Computed values

HfO2 (Pca21), hydrogen in an interstitial position paired with a titanium-for-hafnium substitution, lowest-energy configuration for each charge state / hybrid DFT (HSE06) (remark: not checked against measurements) / formation energy change ΔE_form at the VBM for defect charge +1 and a -1.5% hydrostatic change in cell volume -72 meV / formation energy change ΔE_form at the VBM for defect charge +1 and a +1.5% hydrostatic change in cell volume 53 meV / strain-induced shift in formation energy under -2% in-plane biaxial strain on (001), q = +1, EF = E_VBM -184 meV / strain-induced shift in formation energy under +2% in-plane biaxial strain on (001), q = +1, EF = E_VBM 90 meV / ΔE^f (q = +1, EF = Ev, σ ∥ [100], ε = -1%) -1 meV / ΔE^f (q = +1, EF = Ev, σ ∥ [100], ε = +1%) -7 meV
tetragonal (P42/nmc) HfO2 with Ca on 3.12% of the cation sites, compensating vacancies on 1.56% of the O sites and uncompensated vacancies on 3.12% of the O sites, stress-free, one quasi-random Hf31CaO61 cell / DFT (LDA) (remark: the same calculation in r2SCAN+rVV10 missed its lab check; the tetragonal cell is distorted, and is tetragonal only on average) / energy relative to the polar orthorhombic Pca2_1 phase 40.3 meV per formula unit
surface dissociation step CH2C(C)NCCHN* + * → CHC(C)NCCHN* + H* on Co/Si-terminated CoSi2(110) / optB88-vdW//rev-vdW-DF2 (remark: not checked against measurements) / reaction energy with each species adsorbed separately 0.23 eV
zinc-blende ZnS(110) with 1 ML of H2S (one per surface Zn), one-third dissociated into SH and H, band of the S-H stretch of weakly hydrogen-bonded SH2 bonded to Zn (the lower in wavenumber of 2 such; one mode per cell) at the reacting site before the step S-H* + MoO2Cl2 → S-MoO2Cl* + HCl, computational cell 1.2 nm² in area / r2SCAN+rVV10 / mean length of the bonds involved in the stretch 1.368 Å / Cartesian interatomic force constant along the bond 20.2 eV/Å² / d(H···S) 2.44 Å
oxidation by aqueous ClO⁻ of the Si-Si bond at a (100)-like SiHF-Si edge site of the H-terminated Si10 cage model of silicon, 3 extra explicit H2O, [etchant] = 1 M, multistep oxidation pathway / r2SCAN-D4/SMD//B3LYP-D4 (remark: this method missed its lab check) / complexation free energy at 25 °C (reactant complex minus separated reactants) 30.4 kJ mol⁻¹ / Gibbs free energy of the first transition state (Si-O bond formation) relative to the separated reactants at 25 °C 39.9 kJ mol⁻¹ / G_rel of the intermediate (adduct, 25 °C, separated reactants as reference) -4.9 kJ mol⁻¹ / Gibbs energy of the second transition state relative to the separated reactants (Si-O forms, Si-Si breaks and O-Cl breaks, 25 °C) -5.5 kJ/mol / G(product complex) − G(separated reactants) at 25 °C -445.4 kJ mol⁻¹
N(CH3)2* on C-precovered Al-terminated γ-TiAl(110) (8.8 C per nm²), slab area 1.37 × 10⁻¹⁴ cm² per cell / RPBE//rev-vdW-DF2 (remark: the same calculation in rev-vdW-DF2 missed its lab check on clean surfaces; the surface itself rearranges; the layer rearranges into a lower form than its reference; an adsorbed state may be short-lived; may include a further rebuilding of the surface; the layer is metastable) / formation energy taking CH4(g), NH3(g) and H2(g) as reference states 1.08 eV / change in adsorbate binding energy from the clean surface (positive = weakened, negative = strengthened) -0.89 eV
Ge(100)-(2×1) slab with one OH at the same end of every dimer in a row and one H at the opposite end, Cl atom (in Cl3Zr; bonded to Zr; one of 3 alike) of reacted ZrCl4 (split into Cl3HOZr (with OH from the slab, on O) and Cl (on Ge)), surface concentration Γ = 0.78 nm⁻² / r2SCAN on r2SCAN+rVV10 geometries (remark: other products may be lower) / ground-state Bader charge of Cl -0.63 e / net Bader charge of the core-ionized chlorine atom, core-hole charge included 0.09 e / Bader electrons gained by the adsorbate upon core-hole creation (overestimates the charge transfer) 0.21 / range (max − min) of Cl 2p3/2 shifts over like atoms in the initial-state approximation 0.60 eV
surface dissociation step CHCCHCC* + * → CHCCCC* + H* on Al/Ru-terminated RuAl(110) / r2SCAN+rVV10//rev-vdW-DF2 (remark: the same calculation in rev-vdW-DF2 missed its lab check; the slab's lower magnetic state isn't used) / intrinsic activation energy of the surface step, from the adsorbed reactant 1.49 eV